With r²SCAN+U, we obtain for CaMg$_{30}$FeO$_{32}$ (space group P4/mmm) a mean Bader basin volume (Ca) of 9.8 Å³, a mean Bader basin volume (Mg) of 4.5 Å³, a mean Bader basin volume (Fe) of 8.9 Å³ and a mean Bader basin volume (O) of 14.2 Å³.
With r²SCAN+rVV10, we obtain for RbAg$_{2}$NbSe$_{4}$ (space group Ama2) a mean Bader basin volume (Rb) of 31.1 Å³, a mean Bader basin volume (Ag) of 22.8 Å³, a mean Bader basin volume (Nb) of 14.9 Å³ and a mean Bader basin volume (Se) of 36.1 Å³.